Calculated properties

When Ga$_{3}$IrHf$_{4}$ in Pmm2 is calculated with r2SCAN, the bulk modulus B is 146 GPa. When AcH$_{2}$Br in P$\bar{3}$m1 is calculated with r2SCAN+rVV10, the CBM effective mass is 1.20 m_e. We ran r2SCAN on ZnPt$_{5}$As in P4/mmm and found that its 5d-projected electron count per Pt site in the occupied bands is 9.0, its normalized first moment of the occupied Pt 5d projected density of states about E$_{F}$ is -3.19 eV, its 3d-projected electron count per Zn site in the occupied bands is 10, its normalized first moment of the occupied Zn 3d projected density of states about E$_{F}$ is -6.95 eV, its 4s-projected electron count per As site in the occupied bands is 1.6 and its normalized first moment of the occupied As 4s projected density of states about E$_{F}$ is -12.58 eV. We ran r2SCAN on Co$_{4}$Ba$_{3}$Si$_{16}$ in I4/mmm and found that its bulk modulus B is 101 GPa. When YAlSi in P-6m2 is calculated with r2SCAN, the density of states at the Fermi level is 0.12 per eV per atom. When V$_{4}$CaNa$_{2}$O$_{12}$ in P4/nbm is calculated with r2SCAN, the CBM effective mass is 34.00 m_e. When Ir$_{2}$Rh$_{4}$Zr$_{2}$B in I4/mmm is calculated with r2SCAN, the resistivity–mean free path product along the worst axis is 11.6 ×10⁻¹⁶ Ω m². When Zn$_{3}$TmP$_{3}$ in P6$_{3}$/mmc is calculated with HSE06 (remark: 4f levels left out), the calculated smallest direct gap is 2.06 eV.